Simulation summary

According to DFT (LDA), Co1 Nb3 in Pm-3n, no. 223 has a density of states within about 0.2 eV of the Fermi level of 0.882 states/eV per atom.

At the DFT-PBEsol level, Au2 Bi1 In1 in Pm, no. 6 (8 GPa) shows a density of states within about 0.2 eV of the Fermi level of 0.360 states/eV per atom and a mean Fermi velocity of 10.04 10⁵ m/s.

At the r²SCAN-L level, NbPtAg4 in F-43m (on the lattice of NbPtCu4) shows a density of states within about 0.2 eV of the Fermi level of 0.583 states/eV per atom.

According to DFT (LDA), Cu2 Zr1 in P21/m, no. 11 (constrained to the ZrGe2 lattice) has a density of states within about 0.2 eV of the Fermi level of 1.071 states/eV per atom.